DFT results

With DD-PBE0 on HSE06 geometries, we obtain for the v_Si-Te_Si associate in diamond cubic silicon in Fd-3m, cubic (charge +1, spin 1/2, about Cs symmetry, nucleus: Si with 4 Si at 2.36 Å, 3.81 Å from the atom with the most spin) an integrated spin magnetization in the atom's Voronoi volume of 0.036 electrons.
Calculations on Cl on C's site next to interstitial H in 4H-SiC in P63mc (4H polytype, charge +1, spin 1/2, on the quasi-cubic site of C, about C1 symmetry, nucleus: Si with 4 C at 1.88 to 1.89 Å, 4.88 Å from the atom with the most spin) with HSE06 hybrid DFT yield an integrated spin magnetization in the atom's Voronoi volume of 0.009 electrons, a s-orbital spin population in the atom's PAW sphere of 0.004 electrons and a spin-up minus spin-down p occupation in the atom's PAW sphere of 0.003 electrons.
Calculations on the point defect N_O in monoclinic hafnium oxide in P2₁/c, monoclinic (charge +2, spin 1/2, on the O site with 3 Hf at a mean 2.08 Å, about C1 symmetry, nucleus: Hf with 6 O at 2.03 to 2.28 Å and 1 N at 2.14 Å, 2.14 Å from the atom with the most spin) with r2SCAN on HSE06 geometries yield an integrated spin magnetization in the atom's Voronoi volume of -0.007 electrons.